## Os4Sb4TeS3 in P1
PET-MAD-S 1.6 (machine-learned potential) results
bulk modulus B0: 139 GPa

## Hf2NiP in P-1, Se_P, substituted fraction x = 1/8
BEEF-vdW results
density of states within about 0.4 eV of the Fermi energy: 0.640 states/eV per atom